Simulation summary

bare Al(111) following chlorine adsorption, 3.6 × 10¹⁴ cm⁻² Cl added, 0.83 nm² surface cell
functional: rev-vdW-DF2//r2SCAN+rVV10
remark: a rebuilt layer, which a real surface needn't reach; r2SCAN+rVV10 missed its lab check on level shifts
Φ: 5.09 eV
change in work function from the unmodified surface: 0.85 eV

Al3Sc (Pm-3m), free-standing 0.72 nm thick (110) film, 5 atomic layers, both faces Al-terminated, with 4.2 F atoms/nm² adsorbed in an ordered layer on the top face
functional: PBEsol on rescaled r2SCAN geometries
remark: this method missed its lab check on elements' work functions
average work function of the top and bottom surfaces: 4.07 eV

atomic nitrogen overlayer on the iridium (211) surface, surface cell area 1.09 nm²
functional: rev-vdW-DF2
eΦ at an adsorbate coverage of 7.3 per nm²: 6.09 eV
Δq$_{Bader}$ per adsorbate (mean, negative for electron gain) at 7.3 nm⁻²: -0.69 e
eΦ at an adsorbate coverage of 9.1 per nm²: 6.01 eV
Δq$_{Bader}$ per adsorbate (mean, negative for electron gain) at 9.1 nm⁻²: -0.71 e

atomic N adsorbed on Al-terminated γ-TiAl(110), surface cell area 1.37 nm²
functional: rev-vdW-DF2
remark: the surface itself rearranges; lies above a mixture of thinner and denser layers in rev-vdW-DF2; may be far too high, as forms that rebuild the surface were set aside
eΦ at an adsorbate coverage of 11.0 per nm²: 4.08 eV
eΦ at an adsorbate coverage of 11.7 per nm²: 4.16 eV
eΦ at an adsorbate coverage of 13.9 per nm²: 4.09 eV

cyclopentadienyl (Cp) adlayer on N/Ti-terminated TiN(100), surface cell area 1.07 nm²
functional: rev-vdW-DF2
eΦ at an adsorbate coverage of 3.7 per nm²: 4.69 eV
Δq$_{Bader}$ per adsorbate (mean, negative for electron gain) at 3.7 nm⁻²: -0.52 e

bare W(110) following chlorine adsorption, 10.6 × 10¹⁴ cm⁻² Cl added, 0.85 nm² surface cell
functional: RPBE//r2SCAN+rVV10
remark: r2SCAN+rVV10 missed its lab check on level shifts
Φ: 4.80 eV
change in work function from the unmodified surface: 0.16 eV

adlayer of Cl atoms on Mo/Si-terminated t-MoSi$_{2}$(110), surface cell area 1.25 nm²
functional: rev-vdW-DF2
eΦ at an adsorbate coverage of 7.2 per nm²: 5.92 eV
Δq$_{Bader}$ per adsorbate (mean, negative for electron gain) at 7.2 nm⁻²: -0.55 e
eΦ at an adsorbate coverage of 8.8 per nm²: 5.78 eV
Δq$_{Bader}$ per adsorbate (mean, negative for electron gain) at 8.8 nm⁻²: -0.57 e
eΦ at an adsorbate coverage of 9.6 per nm²: 5.58 eV
Δq$_{Bader}$ per adsorbate (mean, negative for electron gain) at 9.6 nm⁻²: -0.57 e

Mo (Im$\bar{3}$m), free-standing (100) nanofilm (thickness 3 nm), 19 monolayers
functional: PBEsol on rescaled r2SCAN geometries
remark: this method missed its lab check on elements' work functions
work function Φ: 3.95 eV